DFT results

Task: estimate the DFT (r2SCAN) result for ZnO:As (P6₃mc) with [As] = 5.9×10²⁰ cm⁻³ (1.39% of Zn sites) (dopants neutral and periodically arranged, cell fixed at undoped r2SCAN, Wyckoff site symmetry m, no SOC) (remark: not checked against measurements; another form is close in energy, and other methods may prefer it).
Answer: rms electron–defect scattering matrix element of the dopant multiplied by supercell volume Ω, for q = 0.40 Å⁻¹ at 0.54 eV from the conduction band edge 150 eV Å³

Task: estimate the r2SCAN on r2SCAN+rVV10 geometries result for 2H-phase WS$_2$ (P63/mmc) with 2.08% Se-for-S substitution (dopant concentration 7.7×10²⁰ cm⁻³) (bulk layered compound, periodic impurities in the neutral charge state, lattice vectors from r2SCAN+rVV10 before doping, SOC off) (remark: not checked against measurements).
Answer: rms electron–defect scattering matrix element of the dopant multiplied by supercell volume Ω, for q = 0.66 Å⁻¹ at 0.00 eV from the conduction band edge 6 eV Å³

Q: What does DFT (r2SCAN) give for InAs (F-43m) with F on 3.12% of the As sites (5.6×10²⁰ cm⁻³) (periodic array of neutral dopants, at the undoped r2SCAN+rVV10 lattice, site symmetry mm2, no spin-orbit coupling) (remark: not checked against measurements)?
A: The rms electron–defect scattering matrix element of the dopant multiplied by supercell volume Ω, for q = 0.90 Å⁻¹ at 1.27 eV from the conduction band edge is 140 eV Å³.

Task: estimate the HSE06 on r2SCAN geometries result for GaN (P63mc) with Al on 6.25% of the Ga sites (2.7×10²¹ cm⁻³) (periodic array of neutral dopants, at the undoped r2SCAN lattice, no spin-orbit coupling) (remark: not checked against measurements).
Answer: rms electron–defect scattering matrix element of the dopant multiplied by supercell volume Ω, for q = 0.61 Å⁻¹ at 1.21 eV from the conduction band edge 17 eV Å³

Q: What does LAK on r2SCAN geometries give for α-Ga$_2$O$_3$ (R-3c) doped with Zr on 3.12% of the Ga sites (1.3×10²¹ cm⁻³) (neutral dopants in a periodic supercell, undoped r2SCAN lattice parameters, without SOC) (remark: not checked against measurements)?
A: The rms electron–defect scattering matrix element of the dopant multiplied by supercell volume Ω, for q = 0.70 Å⁻¹ at 1.31 eV from the conduction band edge is 45 eV Å³.

Task: estimate the TASK on r2SCAN geometries result for Zn$_2$SnO$_4$ (P$_{4122}$) doped with 1.5×10^21 cm^-3 Ti on Sn sites (12.5% substitution) (neutral dopants in a periodic supercell, undoped r2SCAN lattice parameters, without SOC) (remark: not checked against measurements).
Answer: rms electron–defect scattering matrix element of the dopant multiplied by supercell volume Ω, for q = 0.81 Å⁻¹ at 1.69 eV from the conduction band edge 59 eV Å³

Task: estimate the LAK on r2SCAN geometries result for BAs (F-43m) with Te on 1.56% of the As sites (5.7×10²⁰ cm⁻³) (periodic array of neutral dopants, at the undoped r2SCAN lattice, no spin-orbit coupling) (remark: not checked against measurements).
Answer: rms electron–defect scattering matrix element of the dopant multiplied by supercell volume Ω, for q = 0.66 Å⁻¹ at 0.01 eV from the conduction band edge 40 eV Å³

Task: estimate the DFT (r2SCAN) result for nitrogen-doped Si$_3$Ge (P-4m2) containing 3.8×10²⁰ cm⁻³ of substitutional N_Si (1.04% of that sublattice) (ordered alloy, periodic array of neutral dopants, site next to 4 Si, undoped r2SCAN lattice, site symmetry m, no SOC) (remark: not checked against measurements; another form is close in energy, and other methods may prefer it).
Answer: rms electron–defect scattering matrix element of the dopant multiplied by supercell volume Ω, for q = 0.57 Å⁻¹ at 0.21 eV from the conduction band edge 120 eV Å³

Q: What does DFT (r2SCAN) give for InAs (F-43m) with 6.25% of the As atoms replaced by Sb (1.1×10²¹ cm⁻³) (neutral dopants in a periodic supercell, lattice constants fixed at the undoped r2SCAN+rVV10 values, without SOC) (remark: not checked against measurements)?
A: The rms electron–defect scattering matrix element of the dopant multiplied by supercell volume Ω, for q = 1.03 Å⁻¹ at 1.19 eV from the conduction band edge is 48 eV Å³.

Q: What does LAK on r2SCAN geometries give for hafnium-doped GeO$_2$ in the rutile (P42/mnm) structure (Hf on 2.08% of Ge sites, 7.5×10²⁰ Hf atoms per cm³) (neutral dopants in a periodic supercell, undoped r2SCAN lattice parameters, without SOC) (remark: not checked against measurements)?
A: The rms electron–defect scattering matrix element of the dopant multiplied by supercell volume Ω, for q = 0.62 Å⁻¹ at 1.07 eV from the conduction band edge is 17 eV Å³.

Task: estimate the TASK on r2SCAN geometries result for the P63mc phase of InN incorporating 2.0×10²¹ Te atoms per cm³ in place of 6.25% of its N atoms (neutral dopants in a periodic supercell, undoped r2SCAN lattice parameters, without SOC) (remark: not checked against measurements).
Answer: rms electron–defect scattering matrix element of the dopant multiplied by supercell volume Ω, for q = 0.55 Å⁻¹ at 1.44 eV from the conduction band edge 88 eV Å³

Q: What does TASK on r2SCAN geometries give for InGaZnO$_4$ (R3m) doped with tungsten to 7.7×10²⁰ atoms/cm³ (6.25% of the gallium sites) (Ga, Zn in separate layers, ordered array of neutral dopants, undoped-host r2SCAN cell, site point group 3m, SOC off) (remark: not checked against measurements; another form is close in energy, and other methods may prefer it)?
A: The rms electron–defect scattering matrix element of the dopant multiplied by supercell volume Ω, for q = 0.60 Å⁻¹ at 1.09 eV from the conduction band edge is 45 eV Å³.

Task: estimate the LAK on r2SCAN geometries result for InGaZnO4 (R3m) with F on 1% of the O sites (4.9×10²⁰ cm⁻³) (crystal with Ga and Zn in separate layers, periodic array of neutral dopants, site beside 1 Ga and 3 Zn, at the undoped r2SCAN lattice, site symmetry 3m, no spin-orbit coupling) (remark: not checked against measurements; another form is close in energy, and other methods may prefer it).
Answer: rms electron–defect scattering matrix element of the dopant multiplied by supercell volume Ω, for q = 0.50 Å⁻¹ at 0.80 eV from the conduction band edge 56 eV Å³

Task: estimate the TASK on r2SCAN geometries result for the P63mc phase of GaN incorporating 2.7×10²¹ Hf atoms per cm³ in place of 6.25% of its Ga atoms (neutral dopants in a periodic supercell, undoped r2SCAN lattice parameters, without SOC) (remark: not checked against measurements).
Answer: rms electron–defect scattering matrix element of the dopant multiplied by supercell volume Ω, for q = 0.61 Å⁻¹ at 1.21 eV from the conduction band edge 32 eV Å³

Q: What does DFT (r2SCAN) give for In-site-doped InSb (F-43m) with 9.0×10²⁰ Sn atoms per cm³ (6.25% of that sublattice) (neutral dopants in a periodic supercell, lattice constants fixed at the undoped r2SCAN+rVV10 values, without SOC) (remark: not checked against measurements)?
A: The rms electron–defect scattering matrix element of the dopant multiplied by supercell volume Ω, for q = 0.96 Å⁻¹ at 0.72 eV from the conduction band edge is 94 eV Å³.

Task: estimate the DFT (r2SCAN) result for GaP (F-43m) with 6.25% of the P atoms replaced by O (1.5×10²¹ cm⁻³) (neutral dopants in a periodic supercell, undoped r2SCAN lattice parameters, without SOC) (remark: not checked against measurements).
Answer: rms electron–defect scattering matrix element of the dopant multiplied by supercell volume Ω, for q = 1.15 Å⁻¹ at 0.03 eV from the conduction band edge 59 eV Å³